Compound, Space group, Case, Functional, Result
IrKS2, P63/mmc, -, SCAN, electron effective mass 0.42 m₀
Mg2HgS2Te, P3m1, uniaxial strain ε = +1% along [0001], DFT-LDA, computed energy gap 0.0 eV
TaLaSn2O6, R-3, -, SevenNet-0 (machine-learned potential), elastic tensor component C11 96.63 GPa; elastic tensor component C12 94.03 GPa; elastic tensor component C13 34.69 GPa; elastic tensor component C33 90.81 GPa; elastic tensor component C44 38.81 GPa
Co5Pd, P4/mmm, -, DFT-LDA, total magnetic moment per atom 1.4 μ_B/atom